Calculated properties

At the hybrid DFT (HSE06) level, an interstitial W atom (W<sub>i</sub>) in trigonal YOF (remark: a lower state may be missing; this method missed its lab check on levels) shows a zero-phonon line energy E<sub>ZPL</sub> for capture of an electron by the defect with charge +3 of 3.96 eV, an E<sub>rel</sub> (e⁻ capture at q = +3) of 0.90 eV, an average phonon energy for electron capture in charge state +3 of 59 meV, a Huang–Rhys factor (lower bound) for electron capture in the +3 charge state of 15.2, a classical electron capture barrier for charge state +3 of 2.60 eV and a photoluminescence peak energy for radiative recombination of a conduction-band electron with the defect in charge state +3 of 3.06 eV.
At the DD-RSH-CAM level, Ta on Al's site in zinc-blende AlAs [F-43m] shows a zero-phonon line energy E<sub>ZPL</sub> for capture of an electron by the defect with charge +1 of 1.20 eV, an E<sub>rel</sub> (e⁻ capture at q = +1) of 0.15 eV, an average phonon energy for electron capture in charge state +1 of 38 meV, a Huang–Rhys factor (lower bound) for electron capture in the +1 charge state of 3.9, a classical electron capture barrier for charge state +1 of 1.86 eV and a photoluminescence peak energy for radiative recombination of a conduction-band electron with the defect in charge state +1 of 1.05 eV.
At the r2SCAN with HSE06 band edges level, an interstitial Ar atom (Ar<sub>i</sub>) in 3C-SiC (remark: the carriers may be the host's own; a lower state may be missing) shows a ZPL energy for hole capture by the +1 charge state of 1.41 eV, a relaxation energy for hole capture in charge state +1 of 0.33 eV, an average phonon energy ⟨ħω⟩ for hole trapping at a defect of charge +1 of 85 meV, a Huang–Rhys factor S (lower bound, hole capture, q = +1) of 3.8, a classical hole capture barrier (q = +1) of 0.91 eV and a photoluminescence linewidth at room temperature for recombination of a valence-band hole with the defect in charge state +1 of 0.41 eV.
According to DD-RSH-CAM, Bi on W's site in 2H-WSe2 [P63/mmc] (remark: a lower state may be missing; this method missed its lab check on levels) has a zero-phonon line energy E<sub>ZPL</sub> for capture of an electron by the defect with charge 0 of 0.95 eV, an E<sub>rel</sub> (e⁻ capture at q = 0) of 0.03 eV, a photoluminescence peak energy for radiative recombination of a conduction-band electron with the defect in charge state 0 of 0.92 eV and a PL FWHM (300 K, electron capture, initial charge 0) of 0.08 eV.